Computed values

DFT-PBEsol gives Cu4C4N4SeS3 (space group R3m) a hole mass (harmonic mean over directions) of 0.590 m_e and an energy of mixing from CuCNS and CuCNSe in the R3m structure of 1.160 meV/atom.